DFT results

- AgCu2Sn, film, in (100) orientation,, about 9 Å thick, orientation given in the ordered crystal's axes, with indium in place of the outermost tin: GGA-PBEsol mean distance to the nearest neighbour 2.647 Å, height between the outermost atoms 7.088 Å, distance from a replaced site to the nearest atom of the rest of the film 2.726 Å
- orthorhombic Rb2PdTe2 in Immm, No. 71, (100) facet, 7.9 Å thick film: DFT-LDA mean distance to the nearest neighbour 2.883 Å, distance between the film's outermost nuclei 6.700 Å, shortest distance between two atoms 2.483 Å
- hexagonal InBi (indium bismuthide) in P63/mmc, No. 194, (10-10) facet, 14.4 Å thick film: GGA-PBEsol mean distance to the nearest neighbour 3.111 Å, distance between the film's outermost nuclei 12.68 Å, shortest distance between two atoms 3.064 Å
- hexagonal TlSe (thallium monoselenide) in P63/mmc, No. 194, (10-10) facet, 13.5 Å thick film: GGA-PBE mean distance to the nearest neighbour 2.902 Å, distance between the film's outermost nuclei 10.68 Å, shortest distance between two atoms 2.814 Å